Simulation summary

According to r²SCAN with spin-orbit coupling, trigonal AgBiTe2 (No. 156) has a valley splitting at the valence band maximum (r2SCAN) of 51 meV.
According to r²SCAN with spin-orbit coupling, trigonal Ti3PdPt2Sn3 (No. 156) has a valley splitting at the valence band maximum (r2SCAN) of 0.000 meV.
At the r²SCAN with spin-orbit coupling level, trigonal Ge4TeSe3 (No. 156) shows a valley splitting at the valence band maximum (r2SCAN) of 0.000 meV.
According to r²SCAN with spin-orbit coupling, monoclinic PbReO4F (No. 4) has a valley splitting at the valence band maximum (r2SCAN) of 6 meV.